First-principles data

Nb7Au (P4/mmm, tetragonal), point defect Sc_Nb (site 3 of 3), substitution level 1/28
functional: HSE06
substitution energy E_sub: 0.2 eV

CaMgIn (I4/mmm), neutral O interstitial, 30-atom cell
functional: PBEsol
density of states within about 0.4 eV of the Fermi energy: 0.639 states/eV per atom

Mn3Co (I4/mmm), (100) surface, 8.7 Å film
functional: PBEsol
remark: doubtful
density of states within about 0.2 eV of the Fermi energy: 1.166 states/eV per atom
spin polarization ratio near the Fermi energy: -0.92 %
largest on-site spin moment: 3.014 μB

RuPtNi2Al4(110) surface (P4mm, tetragonal), 4.2 Å thick film
functional: r2SCAN
avg. NN distance rNN: 2.472 Å
geometric slab thickness excluding atomic radii: 2.234 Å
shortest interatomic distance: 2.417 Å

PtPd4InGe (P4/mmm, tetragonal), point defect Al_Pt, substitution level 1/4
functional: r2SCAN
substitution energy E_sub: -0.7 eV

Zr2TiAl3 (P63/mmc), neutral Zr-on-Ti antisite, 36-atom cell, from the pure elements
functional: PBEsol
defect formation energy: 0.5 eV

Sc5SiTe5 (P-1), neutral Sc-on-Te antisite (site 1 of 3), 33-atom cell, from the pure elements
functional: AM05
remark: doubtful: it includes the strain energy of another functional's geometry
defect formation energy: 2.3 eV

Sc8AgGa2 (C2/m, monoclinic)
functional: PET-OMAD-S (machine-learned potential)
E_form: -0.3 eV/atom

La2Zn4Ga3Sn (C222, orthorhombic), point defect Zr_La, substitution level 1/6
functional: SevenNet-l3i5 (machine-learned potential)
substitution energy E_sub: 1.8 eV

Ti3Pd2PtGe2Si (Amm2, orthorhombic)
functional: r2SCAN-L
remark: doubtful: the average over energy may be far from the value at the Fermi level itself, and can even change the other way
density of states within about 0.4 eV of the Fermi energy: 0.651 states/eV per atom

Mn2Fe4CoNiPd4 (Pmm2, orthorhombic)
functional: PBEsol
mean atomic volume: 13 Å³ per atom

Ag2CuSnSe4(100) surface (I-4, tetragonal), 5.9 Å thick film
functional: GAM
electron work function: 4.9 eV

RaMg2S3(010) surface (Immm, orthorhombic), 10.4 Å thick film
functional: r2SCAN
ionization potential: 5.1 eV

Hf2Se3Te (C2/m, monoclinic), neutral point defect V_Se (site 1 of 3), 24 atoms per supercell
functional: OFR2
density of states within about 0.4 eV of the Fermi energy: 0.344 states/eV per atom

Ta4ZnC2P (P-6m2), In substituting for Zn, 1 in 4
functional: optB88-vdW
density of states within about 0.4 eV of the Fermi energy: 0.337 states/eV per atom

CuGaGe (F-43m, cubic)
functional: PBEsol+D3
density of states within about 0.2 eV of the Fermi energy: 0.331 states/eV per atom
mean Fermi velocity ⟨vF⟩: 10.98 10⁵ m/s